Sr2P2S6 (space group P2_1/c), (100) face
functional: DFT-r2SCAN
E_vac − E_VBM: 6.1 eV

GaSb3O6 (space group Cc), (010) surface
functional: DFT-r2SCAN
E_vac − E_VBM: 6.6 eV

Pb2SrBaO6 (space group Fm-3m), (110) face
functional: DFT-r2SCAN
E_vac − E_VBM: 6.2 eV

CuBiO2 (space group P2_1/m), (001) face
functional: r2SCAN+rVV10
E_vac − E_VBM: 4.4 eV